## La2O5Zr in Pnma, #62
r²SCAN results
energy of formation: -3.74 eV per atom

## SnS2/WSSe vdW heterojunction
HSE06 with r²SCAN's spin-orbit shift results
computed lower sheet's gap: 1.90 eV
computed upper sheet's gap: 2.46 eV

## orthorhombic CaZrO3(010) on a tetragonal Cu2CdSnS4(001) substrate
r²SCAN+rVV10 results
work of separation: 0.910 J/m²
shortest distance across: 1.97 Å
interface dipole: -0.161 eV

## BiMg2InO6 in R3
HSE results
computed least direct gap: 2.66 eV
computed band gap with spin-orbit coupling: 2.62 eV

## rhombohedral NaLuS2(10-14)/cubic RuSi(110) junction
r²SCAN+rVV10 with HSE06 band edges results
valence offset (film less substrate): -1.73 eV
conduction offset (film less substrate): 0.820 eV

## trigonal Te(10-10)/t-HfO2(001) junction
r²SCAN+rVV10 with HSE06 band edges results
valence offset (film less substrate): 3.96 eV
conduction offset (film less substrate): -1.93 eV

## R-3c Ga2O3(0001) on P-3m1 MgO2H2(0001)
r²SCAN+rVV10 with HSE06 band edges results
valence offset (film less substrate): 1.29 eV
conduction offset (film less substrate): -0.617 eV

## BeCo2ReTi2 in P4/mmm, #123
GGA-PBEsol results
energy of formation: -0.33 eV per atom

## cubic ThO2(111)/trigonal Nd2O2Se(0001) junction
r²SCAN+rVV10 with HSE06 band edges results
remark: 4f levels left out
valence offset (film less substrate): -1.62 eV
conduction offset (film less substrate): 1.43 eV

## cinnabar-type mercury telluride
r²SCAN+rVV10 results
density: 8.84 g/cm³
energy above competing phases: 9 meV/atom
cohesive energy: 1.78 eV/atom
measured: HgTe (F-43m): density = 8.079 g/cm³ (single crystal, 290 K), cohesive energy = 71.7 kcal/mol

## monolayer WSSe (S side down) on Nb2CS2
r²SCAN+rVV10 with HSE06 band edges results
remark: this method failed a lab check: a barrier's change between two contacts, against spectra
electron barrier: 1.49 eV
hole barrier: 0.441 eV

## orthorhombic SrZrO3(001) on an orthorhombic perovskite BaTiO3(010) substrate, lattice match 3
r²SCAN+rVV10 results
work of separation: 2.80 J/m²
shortest distance across: 2.01 Å
interface dipole: 0.160 eV

## cubic KCl(100) on a tetragonal KInTe2(211) substrate
r²SCAN+rVV10 results
work of separation: 0.228 J/m²
shortest distance across: 2.71 Å
interface dipole: -0.500 eV

## body-centered cubic W(110) on an α-CaF2(111) substrate, lattice match 3
r²SCAN+rVV10 results
shortest distance across: 2.24 Å
interface dipole: 1.54 eV

## face-centered cubic Au(110) on a rhombohedral Ga3PO7(11-20) substrate
r²SCAN+rVV10 results
shortest distance across: 2.11 Å

## rhombohedral CdCl2(0001)/cubic CdTe(110) junction
r²SCAN+rVV10 with HSE06 band edges results
valence offset (film less substrate): -3.39 eV
conduction offset (film less substrate): 0.177 eV

## body-centered cubic Mo(100) on a rhombohedral Y6WO12(01-12) substrate
r²SCAN+rVV10 results
shortest distance across: 1.92 Å
interface dipole: 0.434 eV

## P4/mmm FePt(100) on F-43m ZnS(110)
r²SCAN+rVV10 results
remark: this method failed a lab check: work of separation
work of separation: 1.52 J/m²

## Ga in Cu at 550 K
r²SCAN results
free energy of segregation to grain boundaries: -0.226 eV
segregation energy at the deepest site: -0.296 eV
volume added per dissolved atom: 2.93 Å³

## tetragonal Zr2Si(211) on a hexagonal WS2(0001) substrate
r²SCAN+rVV10 results
shortest distance across: 2.26 Å
interface dipole: -0.451 eV

## tetragonal Zr2Si(101)/hexagonal BN(0001) stack
r²SCAN+rVV10 with HSE06 band edges results
remark: this method failed a lab check: a barrier's change between two metals on one substrate
electron barrier: 1.32 eV
hole barrier: 4.20 eV

## tetragonal SnF4(001)/cubic NaCl(100) junction
r²SCAN+rVV10 with HSE06 band edges results
valence offset (film less substrate): -5.27 eV
conduction offset (film less substrate): -6.41 eV

## V(110) on ThO2(110) (fluorite structure)
r²SCAN+rVV10 results
spacing: 1.44 Å

## face-centered cubic Ac(110) on a cubic SrF2(110) substrate, lattice match 2
r²SCAN+rVV10 results
remark: this method failed a lab check: work of separation
work of separation: 1.12 J/m²